Formula & System & Functional & Remark & net Co growth per cycle at 100 °C [atoms/nm²] \\
\hline
thermal atomic layer deposition of Co on Co(0001) with Co[MeC(NMe)2]2 as precursor and H2O as co-reactant & doses: 10 Pa for 2 s then 100 Pa for 10 s, with 5 s purges, Me-amd: N,N'-dimethylacetamidinate & a mean-field microkinetic model on r2SCAN+rVV10//rev-vdW-DF2 (worse than guessing on published processes) & this model missed its lab check; the model has no sink for the precursor's carbon, so any that stays limits growth; the precursor may be bound too weakly, as this method favours another spin; saturation is unsure, as dense layers rebuild the surface; no growth of Co, with solid Co3O4 favoured; that may be false, as this functional puts deposition too far uphill & 0.0054 \\